DFT results

HSE06+D3 run on rhombohedral CO₂ [R-3m, rhombohedral], P = 6 GPa finished: lowest optical phonon at the zone centre (negative if imaginary) = 228.5 cm⁻¹
CHGNet 0.3.0 (machine-learned potential) run on Ti6O [P-31m] finished: lowest optical phonon at the zone centre (negative if imaginary) = -102.3 cm⁻¹